Simulation summary

| Crystal | Symmetry | System | Theory | Remark | Result |
|---|---|---|---|---|---|
| stannite-type CuInMn2Se4 | - | uniaxially strained by -0.5% along [110] | r2SCAN | - | volume 25 Å³ per atom |
| Mg2O3V | Immm, no. 71 | uniaxially strained by +2% along [010] | HSE06 | - | magnetic moment 0.0 μB per atom |
| Al2As5Ga2In3Sb2 | Cm, no. 8 | - | r2SCAN | - | hole mass (harmonic mean over directions) 0.094 m_e |
| FeRh4AuGa2 | P4/mmm | -1.5% biaxial strain in the (001) plane | PBEsol | - | energy relative to the unstrained cell 2.250 meV/atom; mean in-plane stress, positive in tension -1.737 GPa |
| Li2O8Ti3V | P4332, no. 212 | - | r2SCAN | not the ground state | volume 10 Å³ per atom |
| Mn2O6TiZn | R3, no. 146 | ε_biax = +1.5% in the (0001) plane | PET-OMat-S (machine-learned potential) | - | energy relative to the unstrained cell 4.723 meV/atom; mean in-plane stress, positive in tension 4.618 GPa |
| O8TiW2 | P-3m1, no. 164 | - | MACE-MPA-0+D3(BJ) (machine-learned potential) | - | bulk modulus 54 GPa |
| Ag2C2MgO6 | R-3, no. 148 | - | r2SCAN | - | volume 11 Å³ per atom |